Computed values

Calculations on Ga incorporated on the Sn sublattice in CrRu₂Sn (R3̄m, No. 166) (1 in every 8 substituted) with DFT-PBEsol yield a density of states within about 0.4 eV of the Fermi level of 0.659 states/eV per atom, a net spin moment of the cell of 0.000 μB and a largest spin moment on one atom of 2.292 μB. Calculations on Sb incorporated on the P sublattice in Ag₃PS₄ (Pmn2₁, No. 31) (1 in every 4 substituted) with DFT-PBEsol yield a substitution energy of 0.88 eV. With DFT-HSE06, we obtain for the HfCoAl₂ (001) surface (Cmcm, No. 63) (6.6 Å thick film) a work function of 3.81 eV. With DFT-r2SCAN, we obtain for the CaYCu₂Ge₂ (112̄0) surface (P3̄m1, No. 164) (4.2 Å thick film) a work function of 3.20 eV. With DFT-r2SCAN, we obtain for Re incorporated on the Pt sublattice in 1T-PtS₂ (P3̄m1, No. 164) (1 in every 9 substituted) a net spin moment of the cell of 2.999 μB and a largest spin moment on one atom of 2.263 μB. Calculations on Pb substituting for Sn (site 2 of 2) in CuSn2Sb3 (Cc) (1 in 12) with DFT-r2SCAN yield a substitution energy of 0.23 eV. Calculations on Yb3AgHg2Ge3 (Amm2) with DFT-PBEsol yield a longitudinal speed of sound in a polycrystal of 3.391 km/s, a transverse speed of sound in a polycrystal of 1.911 km/s and an elastic Debye temperature of 229.6 K. With MACE-MPA-0 (machine-learned potential), we obtain for N substituting for Se in Sn4SeTe3 (P2/c) (1 in 4) a substitution energy of 2.43 eV. Calculations on the LiFeO₃ (100) surface (Pnna, No. 52) (7.1 Å thick film) with DFT-HSE06 (remark: not the ground state) yield a theoretical band gap of 0.91 eV. Calculations on Hf8Ni4AsP3 (Cm) with OFR2 (remark: doubtful: it includes the strain energy of another functional's geometry) yield an energy of mixing from Hf2NiP and Hf2NiAs in the P21/m structure of 2.315 meV/atom. Calculations on a neutral vacancy on the C sublattice (site 6 of 8) in Ti₃Si₅C₈ (Pm, No. 6) (32-atom supercell, referenced to the pure elements) with DFT-HSE06 (remark: doubtful: it includes the strain energy of another functional's geometry) yield a formation energy of 2.24 eV. Calculations on Sb incorporated on the Te sublattice (next to 3 Ta) in Hf₂TaS₄Te₂ (P3m1, No. 156) (1 in every 8 substituted) with DFT-r2SCAN yield a density of states within about 0.4 eV of the Fermi level of 0.329 states/eV per atom.